crystal, system, functional, remark, atomic spin population (Voronoi partitioning) [electrons]
c-Si, "B–vacancy complex (B_Si–Vac_Si), charge 0, spin 1/2, about Cs symmetry, nucleus: Si with 4 Si at 2.36 Å, 5.89 Å from the atom with the most spin", r2SCAN on HSE06 geometries, -, 0.013
4H-SiC, "Cr substituting for Si (Cr_Si), 4H polytype, charge -1, spin 3/2, on the quasi-cubic site of Si, about Cs symmetry, nucleus: Si with 4 C at 1.85 to 1.91 Å, 3.12 Å from the atom with the most spin, mean of 2 alike", PBEsol on HSE06 geometries, -, 0.021
beta-Si3N4, "Ta interstitial (Ta_i), charge 0, spin 1/2, about S6 symmetry, nucleus: Si with 4 N at 1.73 to 1.75 Å, 3.48 Å from the atom with the most spin, mean of 6 alike", DD-PBE0 on HSE06 geometries, -, 0.003
m-HfO2, "Au interstitial (Au_i), charge +2, spin 1/2, about Ci symmetry, nucleus: Au with 4 O at 2.09 to 2.10 Å and 2 Hf at 2.61 Å, part of the defect and with the most spin", PBEsol on HSE06 geometries, this charge is never the stable one, 0.416